{"formula": "silicon (100) surface, 2×1 dimer reconstruction, with one hydrogen atom on each dimer atom", "case": "reaction MoO2Cl2 → MoOCl2* + O*, 1.18 nm² cell", "xc": "rev-vdW-DF2//r2SCAN+rVV10", "remark": "r2SCAN+rVV10 missed its lab check on barriers; a spin crossing wasn't calculated; a structure isn't fully relaxed; the path was followed in a higher electronic state", "E_TS relative to the separated reactants [eV]": 0.71}